Calculated properties

With r2SCAN+rVV10, we obtain for rhombohedral Pd₃Te₈ [R3̄] a width of the hyperbolic frequency range of 0.00 eV.